Computed values

PBEsol gives the (110) surface of B2 SrCd (16.9 Å slab) a γ_surf of 0.60 J/m2.

PBE predicts that the (100) surface of orthorhombic Al3As2Sb in No. 44 (6.2 Å slab) (remark: doubtful: it includes the strain energy of another functional's geometry) has a γ_surf of 0.69 J/m2.

PET-MAD-S 1.6 (machine-learned potential) gives the (11-20) surface of rhombohedral B2NP in No. 160 (4.3 Å slab) a γ_surf of 1.01 J/m2.

PBE gives the (110) surface of α-CuInSe2 (6.1 Å slab) (remark: doubtful: it includes the strain energy of another functional's geometry) a γ_surf of 0.30 J/m2.

Stillinger-Weber (force field) predicts that the (110) surface of sphalerite-type CdTe (9.3 Å slab) has a γ_surf of 0.55 J/m2.

PBEsol+D3 gives the (110) surface of fluorite-type Al2Cu in Fm-3m (6.1 Å film) (remark: doubtful: it includes the strain energy of another functional's geometry) a γ_surf of 1.73 J/m2.

SevenNet-l3i5+D3(BJ) (machine-learned potential) predicts that the (100) surface of monoclinic ordered Mg0.8Zn0.2O in No. 12 (12.9 Å slab) has a γ_surf of 3.28 J/m2.

LDA predicts that the (110) surface of tetragonal TiNbRuAl2 in No. 107 (4.3 Å slab) (remark: doubtful: it includes the strain energy of another functional's geometry) has a γ_surf of 2.06 J/m2.

PBEsol predicts that the (100) surface of PtNiGe in Pmmn (5.6 Å film) has a γ_surf of 1.46 J/m2.

PBEsol gives the (11-20) surface of trigonal ordered In0.5Ga0.5P in No. 156 (4.0 Å slab) a γ_surf of 0.55 J/m2.

r2SCAN gives the (110) surface of orthorhombic ordered Mg0.5Cd0.5 in No. 51 (4.1 Å slab) (remark: doubtful: it includes the strain energy of another functional's geometry) a γ_surf of 0.80 J/m2.

PBE gives the (100) surface of ScInN2 in C2/m (6.8 Å film) (remark: doubtful: it includes the strain energy of another functional's geometry) a γ_surf of 0.75 J/m2.

r2SCAN gives the (010) surface of monoclinic ordered Zr0.5Ti0.5Si in No. 11 (7.4 Å slab) (remark: doubtful: it includes the strain energy of another functional's geometry) a γ_surf of 1.90 J/m2.

PBE predicts that the (110) surface of cubic Cs3CoF6 in No. 225 (10.2 Å slab) (remark: not the ground state; doubtful: the run may have ended in a false, metastable or unconverged electronic or spin state) has a γ_surf of 0.23 J/m2.

PBEsol predicts that the (11-20) surface of hexagonal Ti2OS2 in No. 187 (10.0 Å slab) has a γ_surf of 0.91 J/m2.

PBE predicts that the (001) surface of rock-salt YN in Fm-3m (12.1 Å film) (remark: doubtful: it includes the strain energy of another functional's geometry) has a γ_surf of 0.95 J/m2.